Calculated properties

Np2Ni2In(1 0 0) surface (space group P4/mbm, #127), d_slab = 7.0 Å; DFT (PBEsol) (remark: not the ground state); average nearest-neighbor distance 2.578 Å; distance between the top and bottom atomic planes of the slab 5.493 Å; shortest interatomic distance 2.485 Å
SrRu2O6(11-20) surface (space group P-31m, #162), d_slab = 10.5 Å; DFT (r2SCAN); average nearest-neighbor distance 1.929 Å; distance between the top and bottom atomic planes of the slab 9.793 Å; shortest interatomic distance 1.709 Å